{"compound": "CdLa5S8", "space_group": "I-4, tetragonal", "method": "r2SCAN", "calculated density [g/cm³]": 5.261, "mean nearest-neighbor separation [Å]": 2.892, "unit-cell parameter a [Å]": 8.751, "cell length c [Å]": 8.767, "average distance from the Cd site to its 8 nearest neighbors [Å]": 3.082}
{"compound": "MnRu5Si4", "space_group": "P4/mmm, tetragonal", "method": "r2SCAN", "remark": "not the ground state", "calculated density [g/cm³]": 8.851, "mean nearest-neighbor separation [Å]": 2.497, "unit-cell parameter a [Å]": 2.922, "cell length c [Å]": 14.78, "average distance from the Mn site to its 14 nearest neighbors [Å]": 2.768}
{"compound": "Pt4Co4Ge", "space_group": "I4/mmm, tetragonal", "method": "PBEsol", "calculated density [g/cm³]": 15.50, "mean nearest-neighbor separation [Å]": 2.547, "unit-cell parameter a [Å]": 7.877, "cell length c [Å]": 3.760, "average distance from the Ge site to its 12 nearest neighbors [Å]": 2.616}
{"compound": "TaTiW2Si4C8", "space_group": "Cm, monoclinic", "method": "r2SCAN", "calculated density [g/cm³]": 7.109, "mean nearest-neighbor separation [Å]": 1.937, "unit-cell parameter a [Å]": 22.50, "b [Å]": 3.153, "cell length c [Å]": 5.462, "conventional unit cell angle β [degrees]": 104.0}